Simulation summary

ZnCu₂SiSe₃Te (space group Cm, no. 8), neutral Se vacancy (site 1 of 2), 32-atom cell by HSE12s -> theoretical widest gap near the Fermi level 1.444 eV, theoretical gap between filled and empty levels 1.444 eV
Cu₂SiO₃ (space group Cmc2₁, no. 36), substitutional Al on the Si site, 1 in 6 by DFT-HSE06 -> theoretical widest gap near the Fermi level 2.417 eV, theoretical gap between filled and empty levels 0.057 eV, net spin moment of the cell 1 μB, largest spin moment on one atom 0.227 μB